CsRbPb2Br6 [P4/mmm, tetragonal], +3.6% shear strain between [110] and [001] by DFT (LDA) => computed lowest direct bandgap 1.456 eV
Mn2FePtNi2 [P4mm, tetragonal] by LDA+SOC => density of states N(E) averaged over approximately E_F ± 0.2 eV 1.090 states/eV per atom, maximum local spin moment 3.258 μ_B, maximum absolute local orbital moment 0.063 μ_B
Ag5Au2 [C2/m, monoclinic], +1% biaxial strain in the (100) plane by PET-OMAD-S (machine-learned potential) => cell volume per atom 16.8 Å^3/atom
La2AgAs2O [C2/m] by hybrid DFT (HSE06) => unit-cell parameter a 15.39 Å, b lattice parameter 4.387 Å, c lattice constant 11.04 Å, volumetric mass density 6.820 g/cm3, ⟨d_NN⟩ 2.480 Å, lattice parameter β (conventional cell) 133.9 deg